We ran RPBE at r2SCAN's lattice on As on N's site next to P on N's site in wurtzite GaN [P63mc] (charge +1, C1 symmetry) and found that its mean distance from P to 4 Ga neighbours (for the defect's P) is 2.229 Å.